monoclinic Ge2S4SbScSe (Cm, monoclinic)
functional: DFT-PBEsol
average volume per atom: 22.1 Å^3/atom

tetragonal Ge2NbRh3 (P4/mmm, tetragonal)
functional: SevenNet-0 (machine-learned potential)
average volume per atom: 15.0 Å^3/atom

monoclinic Ag3BiMg2O6 (C2/m, monoclinic), at the lattice parameters of Na3Mg2BiO6
functional: HISS+SOC
remark: doubtful
calculated bandgap energy: 1.83 eV

Cd6Se2TeS3 (P1)
functional: DFT-PBEsol
remark: doubtful
static dielectric constant ε_0: 11.1